First-principles data

Si(110) whose outermost Si atoms each hold one H, reaction Si-H* + SiH3(NiPr2) → Si-SiH3* + HNiPr2 (ligand exchange on a hydrogen-ended surface), surface cell area 1.25 nm²
functional: r2SCAN+rVV10
remark: not checked against measurements
activation energy with respect to the adsorbed reactant: 1.08 eV
apparent activation energy (TS relative to the separated reactants): 0.64 eV
reverse activation barrier measured from the adsorbed final state: 0.86 eV
effective energy barrier including the desorption step (largest climb from any state to any later state): 1.08 eV